DFT results

Within HISS, In replacing Zn (5-fold site) in orthorhombic SrRh2Zn2 (Fmmm, no. 69) (1 out of 12) is found to have an electronic density of states near the Fermi level (within about 0.4 eV) of 0.323 states/eV per atom.

Within r²SCAN, Pb replacing Au in tetragonal Nb3Au2 (I4/mmm, no. 139) (1 out of 10) is found to have an electronic density of states near the Fermi level (within about 0.4 eV) of 0.568 states/eV per atom.

tetragonal Fe2CoPt3 (P4/mmm, no. 123) was studied in r2SCAN+rVV10, where its electronic density of states near the Fermi level (within about 0.4 eV) equals 0.670 states/eV per atom, its spin polarization near the Fermi level equals -57.27 % and its max. atomic spin moment ms equals 3.268 μB.

Within LDA, VMoSi2Ge2 (Aem2) is found to have an electronic density of states near the Fermi level (within about 0.4 eV) of 0.330 states/eV per atom and an excess enthalpy over a mechanical mixture of Cmme VMoGe4 and Cmme VMoSi4 of 28.65 meV per atom.

A neutral Rh vacancy defect in tetragonal WRh2Al (P4/mmm, no. 123) (32-atom supercell) was studied in GGA-PBEsol, where its electronic density of states near the Fermi level (within about 0.4 eV) equals 0.424 states/eV per atom.

Within LDA, rhombohedral SrMg2Cu2Sn2 (R-3m, no. 166) is found to have an electronic density of states near the Fermi level (within about 0.4 eV) of 0.227 states/eV per atom.

A neutral Ni vacancy defect (site 1 of 4) in monoclinic La3Ni8Sn (Cm, no. 8) (36-atom supercell) was studied in LDA, where its electronic density of states near the Fermi level (within about 0.4 eV) equals 0.736 states/eV per atom.

Within optB88-vdW, Pd replacing Ni in CuAu-type NiPt (1 out of 16) is found to have an electronic density of states near the Fermi level (within about 0.4 eV) of 1.522 states/eV per atom, a spin polarization near the Fermi level of -27.75 %, a total magnetization of the cell of 14.34 μB and a max. atomic spin moment ms of 0.664 μB.

A neutral Al vacancy defect (site 4 of 7) in tetragonal Ti4NbAl11 (P4mm, no. 99) (64-atom supercell) was studied in GGA-PBEsol, where its electronic density of states near the Fermi level (within about 0.4 eV) equals 0.473 states/eV per atom.

Sb substituting for Nb in NbAu2 (P6/mmm) (25% Sb) was studied in HSE12, where its electronic density of states near the Fermi level (within about 0.4 eV) equals 0.367 states/eV per atom.

Within GGA-PBEsol, Co replacing Pt in FeSi-type PtAl (1 out of 32) (remark: doubtful) is found to have an electronic density of states near the Fermi level (within about 0.4 eV) of 0.246 states/eV per atom.

A neutral S vacancy in USiS (P4/nmm) (24-atom cell) was studied in GGA-PBEsol, where its electronic density of states near the Fermi level (within about 0.4 eV) equals 1.737 states/eV per atom, its spin polarization near the Fermi level equals 52.64 %, its total magnetization of the cell equals 14.52 μB and its max. atomic spin moment ms equals 1.585 μB.

Si5C (Cmc21) was studied in r²SCAN, where its electronic density of states near the Fermi level (within about 0.4 eV) equals 0.063 states/eV per atom.

Hf substituting for Y in Mg3Y3Pt2Al (P31m) (1 in 9) was studied in GGA-PBEsol, where its electronic density of states near the Fermi level (within about 0.4 eV) equals 0.659 states/eV per atom.

Within HISS, a neutral Al vacancy defect (5-fold site) in triclinic La3Au8Al3 (P-1, no. 2) (28-atom supercell) is found to have an electronic density of states near the Fermi level (within about 0.4 eV) of 0.418 states/eV per atom.

Within LDA, Au5Ag (P4/mmm) is found to have an electronic density of states near the Fermi level (within about 0.4 eV) of 0.287 states/eV per atom.